| compound | space group | case | theory | remark | surface energy [J/m²] |
|---|---|---|---|---|---|
| Chevrel-phase SmMo₆S₈(213̄1) | - | - | r2SCAN | perhaps lowered by a distortion | 0.72 |
| In₄Bi₃As(331) | #215 | - | r2SCAN+rVV10 | - | 0.54 |
| Fe₅Pd(061) | #65 | - | r2SCAN | - | 2.21 |
| La₂MoO₆(116) | #142 | - | r2SCAN | - | 0.59 |
| YGeTe₄(010) | #36 | - | r2SCAN+rVV10 | - | 0.19 |
| ZrW2 | Fd-3m | (211) surface | r2SCAN | - | 3.26 |
| DyMoO₄Br(001) | #2 | - | r2SCAN | - | 0.50 |
| In₃GaAs₄(211) | #215 | - | r2SCAN+rVV10 | - | 0.53 |
| ZnIn₂SnN₄(112) | #121 | - | r2SCAN | may be polar | 1.76 |
| Ag₂HgGeTe₃S(011) | #1 | - | r2SCAN | - | 0.22 |
| KLi2BO3 | Pnma | (210) surface | r2SCAN+rVV10 | - | 0.61 |
| HfSnO₃(0001) | #148 | - | r2SCAN+rVV10 | - | 0.13 |
| Sr₂Rh₁₂As₇(0001) | #174 | - | r2SCAN | - | 1.38 |
| Li₃AgS₂(120) | #72 | - | r2SCAN | - | 0.54 |
| AlSiO3 | P-31m | (0001) surface | r2SCAN+rVV10 | - | 2.09 |
| PaVO₅(031) | #57 | - | r2SCAN | - | 0.68 |
| Zn₂GeSiAs₄(100) | #82 | - | r2SCAN | - | 0.84 |
| SrLaTa₂O₃N₃(111) | #8 | - | r2SCAN | - | 1.56 |
| Rh₂ZrSi(111) | #62 | - | r2SCAN | - | 2.12 |
| Mg2ZnAs2 | P3m1 | (10-12) surface | r2SCAN | - | 0.62 |
| Cu₂BeGeSe₄(112) | #82 | - | r2SCAN | may be polar | 0.52 |
| Hf2Cr2C3 | C2/m | (201) surface | r2SCAN | - | 2.11 |
| Ga₄Bi₃As(331) | #215 | - | r2SCAN+rVV10 | - | 0.64 |
| ZnInGaTe₄(110) | #82 | - | r2SCAN | - | 0.43 |